First-principles data

amorphous Al₀.₈Nd₀.₂O₁.₅/GaN gate stack
functional: r2SCAN
remark: a learned potential made the glass
insulator density: 3.902 g cm⁻³
electronic contribution to the insulator's dielectric constant: 2.962

amorphous Sc₀.₆Al₀.₄O₁.₅/4H-SiC gate stack
functional: r2SCAN
remark: a learned potential made the glass
insulator density: 3.443 g cm⁻³
electronic contribution to the insulator's dielectric constant: 3.622

amorphous AlO₁.₀₉N₀.₂₇/1L-MoSe₂ gate stack
functional: r2SCAN
remark: a learned potential made the glass; this method failed its lab check
insulator density: 2.942 g cm⁻³
electronic contribution to the insulator's dielectric constant: 2.980

amorphous Al₀.₈Si₀.₂O₁.₆/SiGe₃ gate stack
functional: r2SCAN
remark: a learned potential made the glass; this method failed its lab check
insulator density: 2.727 g cm⁻³
electronic contribution to the insulator's dielectric constant: 2.516

amorphous Ca₀.₆Al₀.₄O₁.₂/1L-MoTe₂ gate stack
functional: r2SCAN
remark: a learned potential made the glass; this method failed its lab check
insulator density: 2.851 g cm⁻³
electronic contribution to the insulator's dielectric constant: 2.908

amorphous Sc2O3 on Si3Ge
functional: r2SCAN
remark: a learned potential made the glass; this method failed its lab check
insulator density: 3.718 g cm⁻³
electronic contribution to the insulator's dielectric constant: 4.258

amorphous Ti0.7Ga0.3O1.85 on Si
functional: r2SCAN
remark: a learned potential made the glass; this method failed its lab check
insulator density: 3.751 g cm⁻³
electronic contribution to the insulator's dielectric constant: 4.312

amorphous Ti0.8Ta0.2O2.1 on GaN
functional: r2SCAN
remark: a learned potential made the glass
insulator density: 3.971 g cm⁻³
electronic contribution to the insulator's dielectric constant: 4.258

amorphous Sc₀.₈Al₀.₂O₁.₅/Ge gate stack
functional: r2SCAN
remark: a learned potential made the glass; this method failed its lab check
insulator density: 3.555 g cm⁻³
electronic contribution to the insulator's dielectric constant: 3.908

amorphous AlO₁.₂₉N₀.₁₄/SiGe gate stack
functional: r2SCAN
remark: a learned potential made the glass; this method failed its lab check
insulator density: 3.122 g cm⁻³
electronic contribution to the insulator's dielectric constant: 2.936

amorphous Sc₀.₈Y₀.₂O₁.₅/1L-MoS₂ gate stack
functional: r2SCAN
remark: a learned potential made the glass; this method failed its lab check
insulator density: 3.964 g cm⁻³
electronic contribution to the insulator's dielectric constant: 4.059

amorphous Al₀.₇Ta₀.₃O₁.₈/Si gate stack
functional: r2SCAN
remark: a learned potential made the glass; this method failed its lab check
insulator density: 4.653 g cm⁻³
electronic contribution to the insulator's dielectric constant: 3.093

amorphous Ti₀.₇Al₀.₃O₁.₃₅N₀.₃₄/GaN gate stack
functional: r2SCAN
remark: a learned potential made the glass
insulator density: 3.462 g cm⁻³
electronic contribution to the insulator's dielectric constant: 5.023

amorphous Al₀.₈Ca₀.₂O₁.₄/4H-SiC gate stack
functional: r2SCAN
remark: a learned potential made the glass
insulator density: 2.839 g cm⁻³
electronic contribution to the insulator's dielectric constant: 2.676

amorphous NbYO4 on GaN
functional: r2SCAN
remark: a learned potential made the glass
insulator density: 4.746 g cm⁻³
electronic contribution to the insulator's dielectric constant: 4.052

amorphous Sr₀.₉Mg₀.₁O/GaN gate stack
functional: r2SCAN
remark: a learned potential made the glass
insulator density: 4.232 g cm⁻³
electronic contribution to the insulator's dielectric constant: 3.309

amorphous Hf₂Nb₂O₉/Si₃Ge gate stack
functional: r2SCAN
remark: a learned potential made the glass; this method failed its lab check
insulator density: 6.002 g cm⁻³
electronic contribution to the insulator's dielectric constant: 4.048

amorphous Al₀.₉Hf₀.₁O₁.₅₅/1L-WS₂ gate stack
functional: r2SCAN
remark: a learned potential made the glass; this method failed its lab check
insulator density: 3.883 g cm⁻³
electronic contribution to the insulator's dielectric constant: 2.891

amorphous Al0.8Si0.2O0.36N0.83 on InAlAs2
functional: r2SCAN
remark: a learned potential made the glass; this method failed its lab check
insulator density: 3.029 g cm⁻³
electronic contribution to the insulator's dielectric constant: 3.804

amorphous Al₀.₈Er₀.₂O₁.₅/SiGe₃ gate stack
functional: r2SCAN
remark: a learned potential made the glass; this method failed its lab check
insulator density: 4.313 g cm⁻³
electronic contribution to the insulator's dielectric constant: 2.882

amorphous Al0.9Nb0.1O1.6 on 4H-SiC
functional: r2SCAN
remark: a learned potential made the glass
insulator density: 3.175 g cm⁻³
electronic contribution to the insulator's dielectric constant: 2.882

amorphous Sc0.9Al0.1O1.5 on monolayer WSe2
functional: r2SCAN
remark: a learned potential made the glass; this method failed its lab check
insulator density: 3.614 g cm⁻³
electronic contribution to the insulator's dielectric constant: 4.056

amorphous Ti1O1.45N0.36 on monolayer WS2
functional: r2SCAN
remark: a learned potential made the glass; this method failed its lab check
insulator density: 3.529 g cm⁻³
electronic contribution to the insulator's dielectric constant: 5.671

amorphous Al₀.₉Ga₀.₁O₁.₅/Si gate stack
functional: r2SCAN
remark: a learned potential made the glass; this method failed its lab check
insulator density: 3.172 g cm⁻³
electronic contribution to the insulator's dielectric constant: 2.747

amorphous Al2Ba2O5 on Ge
functional: r2SCAN
remark: a learned potential made the glass; this method failed its lab check
insulator density: 4.263 g cm⁻³
electronic contribution to the insulator's dielectric constant: 2.956

amorphous Ti₀.₉Si₀.₁O₂/GaN gate stack
functional: r2SCAN
remark: a learned potential made the glass
insulator density: 2.977 g cm⁻³
electronic contribution to the insulator's dielectric constant: 4.015

amorphous Sc0.8Ca0.2O1.4 on In2AsP
functional: r2SCAN
remark: a learned potential made the glass; this method failed its lab check
insulator density: 3.522 g cm⁻³
electronic contribution to the insulator's dielectric constant: 3.975

amorphous Al₀.₈Si₀.₂O₀.₉₇N₀.₄₂/4H-SiC gate stack
functional: r2SCAN
remark: a learned potential made the glass
insulator density: 2.935 g cm⁻³
electronic contribution to the insulator's dielectric constant: 3.067